## Cs2RbAu3 (No. 123)
r²SCAN+SOC results
SOC-corrected r2SCAN band gap: 0.99 eV

## Cs6InAs3 (P21/m)
r²SCAN+SOC results
SOC-corrected r2SCAN band gap: 1.19 eV

## BaCa3Br8 (R-3m)
r²SCAN+SOC results
SOC-corrected r2SCAN band gap: 4.71 eV

## Cs2Th(PO4)2 (No. 141)
r²SCAN+SOC results
SOC-corrected r2SCAN band gap: 4.47 eV

## C4H5CdClN2O3 (No. 14)
r²SCAN+SOC results
SOC-corrected r2SCAN band gap: 4.45 eV

## TlBiOSe (No. 129)
r²SCAN+SOC results
SOC-corrected r2SCAN band gap: 0.49 eV

## Ca3PbSe4 (No. 65)
r²SCAN+SOC results
SOC-corrected r2SCAN band gap: 2.31 eV

## Na2LiOCl (P4/mmm)
r²SCAN+SOC results
SOC-corrected r2SCAN band gap: 3.69 eV